Calculated properties

formula & space group & case & theory & result \\
\hline
monoclinic Ba$_2$MgIn$_3$ & #8 & - & HISS & DOS within ~0.2 eV of E$_F$ 0.399 states/eV per atom \\
cubic Mg$_7$ZnSn$_4$ & #215 & - & PBEsol & Poisson's ratio ν$_H$ in the Hill approximation 0.286; polycrystalline longitudinal elastic wave velocity v$_l$ 4.345 km s⁻¹; speed of sound (shear waves, polycrystal) 2.379 km s⁻¹; Θ$_D$ (elastic) 270.1 K \\
alpha-Sr2VO4 & I4/mmm & +3% biaxial strain in the (001) plane, other dimensions held & r2SCAN & DOS within ~0.2 eV of E$_F$ 0.425 states/eV per atom; DOS spin polarization near E$_F$ 99.91 %; maximum site-projected spin moment 0.889 μ_B; strain energy E$_s$ 22.95 meV per atom; ⟨σ$_∥$⟩ (tension positive) 7.896 GPa \\
monoclinic Au$_5$BiF$_8$ & #12 & - & r2SCAN & density 9.786 g cm⁻³; mean distance to the closest neighbouring atom 2.111 angstrom; a 8.325 angstrom; cell length b 7.579 angstrom; lattice parameter c 7.969 angstrom; conventional unit-cell parameter β 114.7 ° \\
tetragonal Li$_2$Be$_2$PSb & #99 & - & PET-OMAD-S (machine-learned potential) & second-order elastic constant C$_{44}$ 32.94 GPa; Poisson's ratio ν$_H$ in the Hill approximation 0.278; polycrystalline longitudinal elastic wave velocity v$_l$ 5.143 km s⁻¹; speed of sound (shear waves, polycrystal) 2.851 km s⁻¹; Θ$_D$ (elastic) 382.5 K \\
monoclinic Pb$_5$SeTe$_4$ & #12 & (010) biaxial strain, ε = +3% & HSE06 & a 15.56 angstrom; cell length b 4.470 angstrom; lattice parameter c 11.50 angstrom; density 7.749 g cm⁻³; mean distance to the closest neighbouring atom 3.223 angstrom; shortest bond length from Se to its first coordination sphere 3.137 angstrom \\
trigonal MgHgZn$_2$Se$_4$ & #156 & - & PBEsol & ΔH$_f$ -0.66 eV per atom \\
monoclinic ScBrI$_2$ & #8 & - & HSE06+D3 & min. optical phonon freq. at Γ (imag. as negative) 25.64 cm-1 \\
tetragonal LiAg$_4$Br$_5$ & #87 & - & r2SCAN+D3(BJ)-ATM & ΔH$_f$ -0.83 eV per atom \\
trigonal Zr$_3$S$_4$Te$_2$ & #164 & under 3 GPa pressure & rVV10 & min. optical phonon freq. at Γ (imag. as negative) 27.32 cm-1 \\
tetragonal Ca$_2$SrZr$_2$O$_7$ & #139 & - & r2SCAN+D3(BJ) & m$_e$* 0.54 m0 \\
tetragonal Ga$_3$AlN$_4$ & #121 & -4.5% strain along the [001] axis, no transverse cell relaxation & r2SCAN & strain energy E$_s$ 21.46 meV per atom; uniaxial stress (tension positive) -13.50 GPa \\
rhombohedral NaFePb$_2$O$_6$ & #146 & - & MACE-MPA-0 (machine-learned potential) & atomic volume 13.5 Å³ per atom \\
orthorhombic Ti$_2$TaGe$_6$ & #21 & - & PBEsol & bulk modulus 142 GPa \\
orthorhombic RbNbS$_3$ & #36 & - & PET-OMat-S (machine-learned potential) & ΔH$_f$ -1.08 eV per atom \\
hexagonal CuAg & #187 & - & r2SCAN & atomic volume 14.6 Å³ per atom \\